Er on Cd's site in Cd2ZnS3 (space group Imm2) was studied in DFT-HSE06 (remark: 4f levels left out), where its transition level above valence band (+1/0) equals 2.34 eV and its transition level below conduction band (+1/0) equals 0.03 eV.
Within DFT-r2SCAN, the scheelite gadolinium niobate(001) surface (terminated by 2 O over GdNb, from the bulk band edges) is found to have an electron affinity of 3.23 eV.
Within r2SCAN+rVV10, the (10-14) surface of BaSrTeSe (space group R3m) (ending in BaSe over SrTe and, on the other side, ending in SrTe over BaSe) is found to have a mean surface energy of 0.42 J/m² and a mean tensile surface stress averaged over directions of 0.7 N/m.
Within r2SCAN with HSE06 band edges, V_O in devitrite (Na2Ca3Si6O16) (most favourable growth environment for this defect, position 2i, (x, y, z) = (0.28, 1.0, 0.98)) (remark: further charges may be stable) is found to have a formation energy with Fermi level in mid gap of 0.99 eV.
Within r2SCAN+rVV10, the tetragonal AgIn3As2S2(001) surface (space group P-4m2, tetragonal) (terminated by half a plane of Ag over S) is found to have a tensile surface stress averaged over directions of 0.2 N/m.
A randomly mixed alloy of Pt0.857Ir0.143S2 (space group P-3m1, trigonal) was studied in r2SCAN+rVV10, where its formation energy equals -0.44 eV/atom.
The (111) facet of cubic YB6 (yttrium hexaboride) (space group Pm-3m, cubic) (terminated by 3 B over Y) was studied in DFT-r2SCAN, where its tensile surface stress averaged over directions equals 0.8 N/m.
The (100) surface of CaPtGa (space group Pnma) (ending in Ca over Ga) was studied in DFT-r2SCAN, where its outer atoms move out from slab middle (Ca) equals -0.14 Å.
Within DFT-r2SCAN, the cubic intermetallic CrGa4(100) surface (space group Im-3m, cubic) (terminated by half a plane of Cr over 4 Ga) is found to have a work function of 3.27 eV.
Mg3CoCl8 (space group R-3m) was studied in r2SCAN+U+rVV10, where its nearest neighbours (Co–Cl) equals 2.46 Å and its nearest neighbours (Mg–Cl) equals 2.49 Å.
Sn_Bi in rhombohedral bismuth indium selenide BiInSe3 (space group R3m, rhombohedral) (growth conditions giving the lowest defect formation energy) was studied in r2SCAN+rVV10 with HSE06 band edges, where its formation energy with Fermi level in mid gap equals 0.15 eV.
Within r2SCAN with HSE06 band edges, V_In in orthorhombic indium tin oxide In2SnO5 (space group Cmcm, orthorhombic) (remark: further charges may be stable) is found to have a transition level above valence band (+2/+1) of 0.82 eV, a transition level below conduction band (+2/+1) of 2.10 eV, a transition level above valence band (+1/0) of 1.68 eV, a transition level below conduction band (+1/0) of 1.24 eV, a transition level above valence band (0/-2) of 1.77 eV and a transition level below conduction band (0/-2) of 1.15 eV.